Q: What does r2SCAN give for AcWN3 (R3c)?
A: The energy above the convex hull is 0.0 meV atom⁻¹, the cohesive energy of the solid is 6.37 eV atom⁻¹, the ρ is 11.07 g/cm^3 and the DFT+SOC formation energy is -1.185 eV atom⁻¹.

Task: estimate the r2SCAN result for ScNbC2 (P6_3/mmc).
Answer: Re εr at 633 nm wavelength -1.7 and imaginary relative permittivity (2nk) at 633 nm 15

Task: estimate the r2SCAN+rVV10 shifted to the HSE06 gap result for Rb2CaCdSb2 (Ibam).
Answer: RI (long-wavelength limit) 2.72, ε∞ 7.41, n at 589 nm 3.51, long-wavelength Δn 0.186, Δn(589 nm) 0.391 and threshold energy for direct absorption of 1 per micrometer 1.97 eV

Q: What does r2SCAN give for La2Rh4PdSn3 (P-4m2)?
A: The Im ε_inter at ħω = 0.5 eV is 54, the Im ε_inter at ħω = 0.75 eV is 52, the Im ε_inter at ħω = 1 eV is 41, the Im ε_inter at ħω = 1.25 eV is 31, the Im ε_inter at ħω = 1.5 eV is 26 and the Im ε_inter at ħω = 2 eV is 17.

Q: What does r2SCAN+rVV10 give for RaTe2 (I4/mcm)?
A: The energy separation ΔE to the next valence band is 0.97 eV.

Q: What does r2SCAN give for Zr3Ir2PdAl3 (P-62m)?
A: The resistivity–mean free path product along the worst axis is 59.9 ×10⁻¹⁶ Ω m².

Q: What does r2SCAN+rVV10 give for BiSb3S6 (P2_1/m)?
A: The bulk modulus is 34 GPa.

Q: What does r2SCAN give for Sr2AuSi (P2_1/m)?
A: The plasma energy is 2.63 eV, the root-mean-square Fermi velocity is 3.80 ×10⁵ m/s, the electrical resistivity times electron MFP is 28.3 ×10⁻¹⁶ Ω m², the minimum plasma frequency is 1.80 eV, the largest principal value of ωp is 3.50 eV and the ρ0λ along the best axis is 17.1 ×10⁻¹⁶ Ω m².

Q: What does r2SCAN give for Li2PbIrO6 (R3)?
A: The average electron effective mass is 1.50 m₀.

Q: What does r2SCAN give for V2W7 (P-3m1)?
A: The R(450 nm) is 52 %, the R(550 nm) is 54 %, the R(633 nm) is 57 % and the R(650 nm) is 58 %.

Q: What does r2SCAN give for K3NaO(NO2)2 (Immm)?
A: The atomic volume is 17.9 A^3/atom.

Task: estimate the r2SCAN+rVV10 result for Na2ThTe3 (C2/m).
Answer: electric field gradient Vzz at Th 1.49 ×10²¹ V/m², Th-site field-gradient asymmetry parameter 0.71, magnitude of CQ(Th) 112 MHz and maximum thorium nuclear quadrupole resonance (NQR) frequency 31.1 MHz

Task: estimate the r2SCAN result for YMgSn (I4/mmm).
Answer: Im ε_inter at ħω = 0.5 eV 30, Im ε_inter at ħω = 0.75 eV 24, Im ε_inter at ħω = 1 eV 23, Im ε_inter at ħω = 1.25 eV 19, Im ε_inter at ħω = 1.5 eV 17 and Im ε_inter at ħω = 2 eV 16

Q: What does r2SCAN give for Li2AgBiF6 (R3)?
A: The average Li Bader charge is 0.92 e, the average Ag Bader charge is 0.79 e, the average Bi Bader charge is 2.22 e and the average F Bader charge is -0.81 e.

Q: What does r2SCAN+rVV10 give for C13H11CuN3O5S (P1)?
A: The bulk modulus is 13 GPa.

Q: What does r2SCAN give for Sc2NiRh5B2 (P4/mbm)?
A: The density of electronic states at εF is 0.47 per eV per atom.